VFeBiO$_{5}$ (P$\bar{1}$) | HSE06 hybrid DFT | calculated smallest direct band-gap energy E$_{g}$,dir: 2.23 eV | calculated band gap with SOC: 2.11 eV